Calculated properties

scalar-relativistic r²SCAN predicts that a pair of neutral Sc and As atoms in vacuum (lowest electronic state found, relative to the separate atoms) (remark: not checked against measurements) has a pair interaction energy at an interatomic distance of 0.25 Å of 7590.4 eV, a pair interaction energy at an interatomic distance of 0.3 Å of 4928.6 eV, a pair interaction energy at an interatomic distance of 0.35 Å of 3388.4 eV, a pair interaction energy at an interatomic distance of 0.4 Å of 2429.1 eV, a pair interaction energy at an interatomic distance of 0.45 Å of 1722.6 eV and a pair interaction energy at an interatomic distance of 0.5 Å of 1229.3 eV.
r²SCAN+rVV10 predicts that the reaction [C2H3O2]* + HfCp(NMe2)3 → NMe2* + [C2H3O2]Hf(C5H5)(NMe2)2* (HfCp(NMe2)3 = (cyclopentadienyl)tris(dimethylamido)hafnium) at a full inhibitor layer of acetic acid (bound by AcOH → C2H3O2* + ½ H2; 6.7 per nm²) on bare Cu(111) (1.48 nm² cell) (remark: not checked against measurements; a surface atom is drawn up, over an unknown barrier; from a constrained structure, not a true saddle) has a transition-state energy referenced to the reactants at infinite separation of 2.17 eV and an Ea from the adsorbed state of 2.73 eV.
transition-state theory on HSE06-D3(BJ)//r²SCAN+rVV10 gives the reaction O-SiH3* + H2O2 → O-SiH2(OH)* + H2O (oxidant's insertion; following O-H* + SiH3(NiPr2) → O-SiH3* + HNiPr2; the grafted Si is bonded to one O of the surface) on α-cristobalite SiO2(101) with 4.9 Q3 silanols (single Si-OH) per nm² (1.63 nm² cell) (remark: not checked against measurements) a log10 r (r in s⁻¹ per free site), from the gas phase at 1 Torr and 100 °C of -5.7, a log10 r (r in s⁻¹ per free site), from the gas phase at 1 Torr and 200 °C of -4.5, a log10 r (r in s⁻¹ per free site), from the gas phase at 1 Torr and 300 °C of -3.6, a log10 r (r in s⁻¹ per free site), from the gas phase at 1 Torr and 400 °C of -3.0, a log10[k(100 °C)/s⁻¹], starting from an intermediate of -8.2 and a log10[k(200 °C)/s⁻¹], starting from an intermediate of -4.1.
HSE06 on r²SCAN geometries predicts that an O atom (bonded to 1 Ga and 2 Zn at 1.83 to 1.98 Å) in amorphous oxide with a metal composition of In:Ga:Zn = 5:1:6 (defect-free, quenched sample 1) (remark: such values missed their lab check; a learned potential made the glass) has a C_Q (e²qQ/h) of ¹⁷O of -4.28 MHz.
a collision-limit estimate on ωB97M-V//PBE0-D3(BJ) gives the gas-phase reaction IrCp(CO)(PH3) → IrCp(CO) + PH3 (remark: not checked against measurements; a ground state's spin is unsure) a log10 of the upper-bound first-order rate constant (s⁻¹) in the high-pressure limit at 200 °C of -7.5, a log10 of the upper-bound first-order rate constant (s⁻¹) in the high-pressure limit at 300 °C of -3.0 and a log10 of the upper-bound first-order rate constant (s⁻¹) in the high-pressure limit at 400 °C of 0.2.
r²SCAN+rVV10 gives the reaction N-H* + Hf(OiPr)4 → N-Hf(OiPr)3* + iPrOH (Hf(OiPr)4 = tetraisopropoxohafnium) on β-Si3N4(0001) surface terminated with 6.0 OH nm⁻² and 6.0 NH nm⁻² (1.50 nm² cell) (remark: not checked against measurements; the slab has a lower form) an E(adsorbed products) − E(separated reactants) of -1.04 eV, a net reaction energy with reactants and products at infinite separation of -0.49 eV, an overall energy change from isolated reactants to isolated products (with annealing of the surface) of -0.63 eV and a by-product desorption energy of 0.56 eV.
scalar-relativistic r²SCAN predicts that an isolated pair of neutral O and Mn atoms (lowest electronic state found, spin-unrestricted) has a ⟨S^2⟩ at 0.4 Å separation of 3.75, a ⟨S^2⟩ at 0.45 Å separation of 0.75, a ⟨S^2⟩ at 0.5 Å separation of 0.75, a ⟨S^2⟩ at 0.6 Å separation of 0.75, a ⟨S^2⟩ at 0.7 Å separation of 0.75 and a ⟨S^2⟩ at 0.8 Å separation of 0.75.
a collision-limit estimate on ωB97M(2)//PBE0-D3(BJ) with Lindemann falloff gives the gas-phase reaction cyclo[CH(CH2CH3)CH2CH2CH2CH2CH2] → cyclo[CH2CH2CH2CH2CH2CH] + C2H5 (remark: not checked against measurements) a log10 of the upper-bound rate coefficient in s⁻¹ (300 °C, 100 Pa N2 buffer gas) of -13.2.